HfO2 in Pca21, Al on Hf's site next to N on O's site, charge +3, spin 1/2, on the O site with 3 Hf at a mean 2.10 Å, about C1 symmetry, nucleus: O with 1 N at 1.32 Å and 2 Hf at 2.16 to 2.52 Å, 1.32 Å from the atom with the most spin by r2SCAN on HSE06 geometries (remark: the electron may be partly the host's own; in a test radical the isotropic part was over 25% off the all-electron value) → isotropic part of the ¹⁷O hyperfine tensor -33.4 MHz, uniaxial hyperfine constant b of the oxygen-17 nucleus (A∥ = a + 2b) -40.6 MHz
solid C15H30N3S6Sb (SMILES CCN(CC)C(=S)[S][Sb]([S]C(=S)N(CC)CC)[S]C(=S)N(CC)CC), molecular solid with P21/c symmetry, 4-formula-unit primitive cell, idealized ordered version of a disordered crystal by rev-vdW-DF2 (remark: this method missed its lab check on differences between like compounds; probably too high, as the crystal has no thermal expansion or disorder; a very soft mode may overstate the entropy and pressure) → molar sublimation entropy Δ_subS_m(298 K, 1 bar) 291 J/(mol K)
α-Al2O3 in R-3c, Pt on Al's site, net spin 0 μB at charge +1 and 1 μB at charge 0 by HISS (remark: this method missed its lab check) → (1+/0) level relative to the valence band maximum 4.62 eV, (1+/0) level's depth below the conduction band minimum 4.83 eV
alpha-quartz silicon(IV) oxide, complex of a F substitutional on O and a Zr substitutional on Si, charge 0, spin 1/2, about C1 symmetry, nucleus: F with 1 Si at 1.69 Å and 1 Zr at 2.24 Å, part of the defect, 2.24 Å from the atom with the most spin by r2SCAN on HSE06 geometries (remark: this charge is never the stable one) → site spin magnetisation (Voronoi-cell integration) 0.105 electrons
rutile titanium(IV) oxide in #136, Ni substitutional on Ti, charge -1, spin 1/2, about C2h symmetry, nucleus: Ti with 6 O at 1.86 to 2.01 Å, 3.53 Å from the atom with the most spin, mean of 4 alike by PBEsol on HSE06 geometries (remark: not checked against measurements) → C_Q(⁴⁷Ti) -21.4 MHz
clean m-ZrO2(-111), O atom (in C3H5O2; bonded to C, and to Zr of the surface; one of 2 alike) of reacted EtCOOH (split into C3H5O2 (on Zr) and H (on O)), θ = 0.75 nm⁻² by r2SCAN ΔSCF on r2SCAN+rVV10 geometries (remark: not checked against measurements; other products may be lower) → ΔE_B(O 1s) relative to gaseous CH3CH2COOH, O bonded to C -1.14 eV, initial-state part of the O 1s shift (relative to O bonded to C in gaseous EtCOOH) 0.73 eV, final-state (screening) part of the O 1s shift (relative to O bonded to C in gaseous EtCOOH) -1.87 eV
initially bare Rh(111), after adsorbing 4.0 S per nm², reaction S(g) → S(surface), 0.75 nm² cell by r2SCAN+rVV10 (remark: this method missed its lab check; r2SCAN+rVV10's magnetism here may be an artefact) → mean reaction energy between zero coverage and this coverage -5.70 eV
aluminium arsenide (AlAs) in #216, As primary knock-on atom (PKA), 17.2 eV PKA bonded to 4 Al, 144-atom supercell, 0 K, recoil along [0.75 0.4 1], 54° from the direction to a bonded neighbor, impact parameter 1.4 Å relative to the As atom 3.8 Å ahead, single trajectory by DFT (r2SCAN) (remark: not checked against measurements) → maximum potential energy along the trajectory relative to the perfect crystal 14.28 eV
wurtzite ZnO with 4.17% Mn on the cation sublattice, stress-free, Zn46Mn2O48 SQS supercell, one configuration by r2SCAN+rVV10 (remark: not checked against measurements) → lattice parameter a 3.231 Å, c-axis lattice constant 5.204 Å
the reaction H2O* → OH* + H* on Ru(10-15) precovered with 1.2 dmbd per nm², 1.69 nm² cell, dmbd: 2,3-dimethylbutadiene by optB88-vdW//rev-vdW-DF2 (remark: the same calculation in rev-vdW-DF2 missed its lab check on clean surfaces' barriers; any barrier to entering the layer is left out) → transition-state energy relative to the gas-phase reactant -0.29 eV
H-covered Ge(111) with one adatom bound to each topmost Ge, etch step (*Ge)2Ge(OH)2 + HF(g) → (*Ge)GeF(OH)2 + *GeH (HF breaking the Ge-Ge back bond; once the site has reacted with 1 H2O), periodic slab with a lateral area of 1.25 nm² by r2SCAN+rVV10 → out-of-plane dipole change per cell at the transition state (relative to the surface before reaction, positive outwards) -0.05 e Å, charge q on the reacting F at the TS geometry by Hirshfeld partitioning -0.14 e, charge q on the reacting H at the TS geometry by Hirshfeld partitioning 0.04 e, change in the slab's outward dipole per simulation cell from the unreacted surface to the products before desorption 0.05 e Å
beta-trisilicon tetranitride in #176, complex of a C substitutional on Si and a Ge substitutional on Si, charge -1, spin 1/2, about C1 symmetry, nucleus: Ge with 4 N at 1.81 to 1.88 Å, part of the defect, 3.02 Å from the atom with the most spin by PBEsol on HSE06 geometries (remark: the isotropic part lacks core polarization) → isotropic component of the germanium-73 hyperfine tensor -108 MHz, b(⁷³Ge) (hyperfine tensor with A∥ = a + 2b) -2.51 MHz